Calculated properties

monoclinic HfO$_2$ (space group No. 14), yttrium dopant on a hafnium site complexed with a silicon dopant on a hafnium site, charge 0, spin 1/2, about C1 symmetry, nucleus: O with 3 Hf at 2.05 to 2.13 Å, 2.72 Å from the atom with the most spin / DFT-HSE06 (remark: a lower, rearranged state exists) / principal ¹⁷O hyperfine value (smallest in size) -0.78 MHz / principal ¹⁷O hyperfine value (middle in size) -0.89 MHz / principal ¹⁷O hyperfine value (largest in size) -9.46 MHz / core-polarization part of the isotropic ¹⁷O hyperfine coupling 2.20 MHz